Calculated properties

1. Hf$_2$La$_2$O$_7$ pyrochlore: r2SCAN shifted to the HSE06 gap direct-transition absorption onset at α = 10 × 10⁴ cm⁻¹ 6.62 eV, α$_{dir}$(589 nm) 0.00 per μm, η$_{max}$ of an ideal 0.5 μm thick solar cell (direct transitions only) 0.0 %
2. MoEu$_3$O$_6$ (space group R$\bar{3}$, No. 148): r2SCAN meta-GGA Eu local moment 6.37 μB
3. Cs2ReClF5 (space group I4mm): r2SCAN meta-GGA Cs 5p orbital occupancy per atom 6.0, cesium 5p band centre (filled states only, valence band top at zero) -7.73 eV, Re 5d orbital occupancy per atom 4.5, rhenium 5d band centre (filled states only, valence band top at zero) -3.41 eV, Cl 3p orbital occupancy per atom 5.5, chlorine 3p band centre (filled states only, valence band top at zero) -3.24 eV
4. RaSr5Se6 (space group C2/m): r2SCAN+rVV10 theoretical E$_g$ (direct) 2.92 eV, theoretical SOC-corrected band gap 2.43 eV
5. YCrB$_2$O$_6$ (space group R$\bar{3}$, No. 148): r2SCAN+U width of the fully spin-polarized energy window below the VBM 1.01 eV, opposite-spin CBM relative to the overall CBM 0.90 eV
6. BaZn$_2$P$_2$O$_8$ (space group R$\bar{3}$, No. 148): r2SCAN meta-GGA Ba 5p orbital occupancy per atom 6.0, barium 5p band centre (filled states only, valence band top at zero) -10.25 eV, Zn 3d orbital occupancy per atom 10, zinc 3d band centre (filled states only, valence band top at zero) -4.19 eV, P 3p orbital occupancy per atom 1.1, phosphorus 3p band centre (filled states only, valence band top at zero) -5.02 eV
7. SrAgAs (space group I41md): r2SCAN+rVV10 interband part of Im ε(ω) at a photon energy of 3 eV 9.6, interband part of Im ε(ω) at a photon energy of 5 eV 7.0
8. GaZn$_3$Mg$_4$Sr$_2$ (space group P$\bar{4}$m2, No. 115): r2SCAN meta-GGA interband part of Im ε(ω) at a photon energy of 3 eV 7.3, interband part of Im ε(ω) at a photon energy of 5 eV 2.9